First-principles data

compound & symmetry & system & functional & remark & result & measured \\
\hline
SrTiO3 & R3m & In substituting for Ti, 1 in 7 & revPBE & doubtful: it includes the strain energy of another functional's geometry & ΔE$_{sub}$ 7.27 eV & - \\
S$_2$Se$_4$Sn$_3$ & R3 & - & PBE & doubtful: it includes the strain energy of another functional's geometry & E$_{form}$ -0.34 eV atom⁻¹ & - \\
Sb2SSeTe & P21/m & (010) surface, 8.1 Å film & PBEsol & - & EA 3.84 eV & - \\
ε-Au$_3$In & - & (100)-oriented surface, 4.7 Å film & LDA & - & surface energy σ 0.92 J/m² & - \\
Pb5S4Se & C2/m & - & PET-OMat-S (machine-learned potential) & - & E$_{form}$ -0.55 eV atom⁻¹ & - \\
rock-salt HfN & Fm-3m & (001) surface, 11.3 Å film & PBEsol & - & workfunction 2.44 eV & HfN (Fm-3m): work function = 3.7 eV \\
W2MoS4Se2 & Cm & sheet, 1 layer & r2SCAN+rVV10 & - & computed band gap E$_g$ 1.87 eV & - \\
hafnium zirconate & Cmmm & - & MACE-MPA-0 (machine-learned potential) & - & volume per atom 13.0 Å3/atom & - \\